DFT results

| compound | case | theory | remark | result |
|---|---|---|---|---|
| a-Si₃N₄ surface model with 4.3 NH₂ sites and 4.3 NH sites per nm² | etch step (*N)2SiF2 + HCl(g) → (*N)SiClF2 + *NH (HCl breaking the Si-N back bond; once the site has reacted with 1 HF), Si site with initial bond lengths Si-F 1.59, 1.60 Å and Si-N 1.71, 1.73 Å, breaking the 1.71 Å bond, 1.16 nm² cell | r2SCAN+rVV10 | its edge-sharing tetrahedra may be unusually reactive; one patch of a glass that a learned potential made; one site of one small amorphous model; the surface is metastable, as it has a lower form | zero-point correction to the reaction energy (from the separated reactants to the product) 0.15 eV |
| Si(111) with one F on each top Si atom | etch step (*Si)2SiF2 + Br(g) → (*Si)SiBrF2 + *Si• (Br• breaking the Si-Si back bond; once the site has reacted with 1 F2), surface area of 1.15 nm² per cell | r2SCAN+rVV10 | an adsorbed atom starts beneath the surface; the path was followed in a higher electronic state; without the halogen atom's spin-orbit coupling | zero-point correction to the reaction energy (from the separated reactants to the product) 0.01 eV |
| chlorinated monoclinic HfO2(-111), with 9.2 Cl per nm² | ligand transfer Cl* + Hacac → acac* + HCl, which hands acac to a top Hf atom (originally bonded to 4 O and 3 Cl), 1.31 nm² cell | r2SCAN+rVV10 | a far lower form of the product probably exists; includes the strain of a crowded layer | zero-point correction to the reaction energy (from the separated reactants to the separated products) -0.10 eV |